DFT results

Si3O6I (space group C2/m) by G0W0 from r2SCAN -> calculated excess of the least direct gap over the band gap by G0W0, before the exciton 0.10 eV
Mg3 O6 Te1 (space group R-3) by G0W0 from r2SCAN -> calculated excess of the least direct gap over the band gap by G0W0, before the exciton 0.24 eV
cubic BP by G0W0 from r2SCAN -> calculated excess of the least direct gap over the band gap by G0W0, before the exciton 2.37 eV
C11H10BN2F3 (space group P1) by G0W0 from r2SCAN -> calculated excess of the least direct gap over the band gap by G0W0, before the exciton 0.00 eV